HCHO adsorption on Si(100)-2×1 with a single H on each atom of every dimer, coverage 0.85 per nm², reacted: CH3O (with H from the surface, on Si) by r²SCAN+rVV10 (remark: not checked against measurements; other products may be lower) => reactive adsorption energy from the gas (negative if exothermic) -2.09 eV
NMe3 adsorbed on amorphous SiO2 with 4.1 OH per nm², coverage 0.69 per nm², reacted: C3H10N (with H from the surface, unbound) by r²SCAN+rVV10 (remark: this method missed its lab check; one small patch, and a learned potential made the glass; the surface is metastable, as it has a lower form; other products may be lower) => reactive adsorption energy from the gas (negative if exothermic) -1.23 eV
hydroxylated monoclinic HfO<sub>2</sub>(-111) (2.3 terminal OH and 2.3 bridging OH per nm²) with adsorbed SF<sub>4</sub>, coverage 0.76 per nm², reacted: split into SF3 (on O) and F (on Hf), 1 S-F bond opened by ωB97M-V//r²SCAN+rVV10 (remark: not checked against measurements; other products may be lower) => reactive adsorption energy from the gas (negative if exothermic) -1.57 eV